Y6IrTe5 in C2/m; r2SCAN+rVV10 (remark: metallic, and in good metals electrons carry most of the heat); Pugh ratio (K/G): 1.66; longitudinal sound velocity v_L: 3.91 km s⁻¹; shear-wave speed c_s: 2.26 km s⁻¹; Debye-averaged speed of sound: 2.51 km s⁻¹; θ_Debye: 243 K; minimum lattice thermal conductivity: 0.49 W/(m K)
Sr₄AgAu₂ in #8; DFT-r2SCAN; Ag 4d orbital occupancy per atom: 9.9; barycentre of the filled part of the Ag 4d band referenced to the Fermi energy: -5.06 eV; Au 5d orbital occupancy per atom: 9.9; barycentre of the filled part of the Au 5d band referenced to the Fermi energy: -4.73 eV